Calculated properties

H-terminated Si(001)-(2×1) under +1.5% in-plane strain, neutral N atom on Si's site, 2.44 nm² cell | HSE06-D3(BJ)//r2SCAN+rVV10 (remark: r2SCAN+rVV10 missed its lab check; includes a rearrangement of the surface; its electronic state is in doubt) | E_seg, 9th → 1st (outermost) layer (negative if favorable) -0.88 eV
mono-F-terminated Si(100)-(2×1) (one F bonded to each dimer atom), etch step F(g) → F (on the site's own Sn), with the surface's Si-Si parted, and Si-F formed, and Sn-F parted (the first reaction of F• near the Sn-Si back bond of (*Si)SnF3; once the site has reacted with 2 F2; Sn in place of the reacting Si atom), 1.18 nm² cell | r2SCAN+rVV10 | zero-point contribution to the reaction energy, referenced to the separated reactants and taken to the product 0.06 eV
ordered Hf₀.₅Zr₀.₅O₂ (No. 7), Ta-H pair (Ta_Hf–Hᵢ), net spin 0 μB at charge +2 and 1 μB at charge +1 | DD-r2SCAN (remark: one charge is never the lowest (negative U); the pair isn't bound at some charges) | (2+/+) CTL above the VBM 4.79 eV | (2+/+) CTL below the CBM 1.54 eV
AlN (P63mc) with C on 6.25% of the Al sites (3.0×10²¹ cm⁻³), periodic array of neutral dopants, at the undoped r2SCAN lattice, site symmetry m, no spin-orbit coupling | LAK on r2SCAN geometries (remark: not checked against measurements) | VBM shift upon doping, with host-core alignment -0.037 eV | unfolded spectral weight of the valence band maximum 70 % | C character of the VBM 0.9 % | exchange splitting of the valence band maximum (minority minus majority spin) 0.023 eV | host-core-aligned shift of the conduction band minimum (CBM) with doping -0.357 eV | spectral weight retained by the conduction band edge 59 %
wurtzite GaN with Mg on 8.33% of the cation sites and Ge on 8.33% of the cation sites, stress-free, one quasi-random Ga40Mg4Ge4N48 cell, uniform polarization reversal through the layered hexagonal structure | DFT (LDA) (remark: the same calculation in r2SCAN+rVV10 missed its lab check; real films switch at far lower fields) | intrinsic coercive field for forward switching, from the steepest slope of the energy path 40.4 MV/cm | backward-switching intrinsic Ec, from the steepest gradient of the energy–polarization path 40.1 MV/cm
non-crystalline In–Ga–Zn oxide with [In]:[Ga]:[Zn] = 1:4:1, O atom (bonded to 1 In and 2 Ga; 3.44 Å from the defect) at interstitial H (charge -1; as a hydroxyl; nearest metals Ga at 2.5 Å, Ga at 2.7 Å, In at 2.7 Å, In at 2.7 Å and Zn at 2.8 Å) | HSE06 on r2SCAN geometries (remark: such values missed their lab check; a learned potential made the glass; metals trap two of the electrons, and in HSE06 such forms are almost never as stable as charge +1; includes a lasting rearrangement of the glass) | NQCC C_Q for ¹⁷O 4.44 MHz
clean c-TaN(100) with a distorted structure, surface Ta atom (bonded to 5 N, and to 2 C of the adsorbate; 0.1 Å below the adsorbate-free surface's top heavy atom; one of 2 alike) beside intact adsorbed dicobalt hexacarbonyl tert-butylacetylene, coverage 0.65 per nm² | RPBE ΔSCF on r2SCAN+rVV10 geometries (remark: its lab check passed, but had no case like this; the thin slab distorts; the surface is metastable, as it has a lower form; a lower magnetic state wasn't used; partly dissociated, with a bond stretched by over 18%; the slab is probably too thin, so it may be 0.4 eV off) | ΔEB(Ta 4f7/2) relative to the substrate line -0.13 eV
alpha-quartz germanium dioxide (No. 152), Al-N pair (Al_Ge–N_O), charge +1, spin 1/2, about C1 symmetry, nucleus: O with 2 Ge at 1.72 to 1.75 Å, 3.0 Å from the atom with the most spin | r2SCAN on HSE06 geometries | oxygen-17 quadrupole coupling constant (QCC) -7.86 MHz | N↑ − N↓ in the atom's Voronoi cell 0.015 electrons